Simulation summary

[r2SCAN meta-GGA] AsSeF (P63mc) (remark: without LO-TO splitting): highest zone-center phonon frequency = 328 cm⁻¹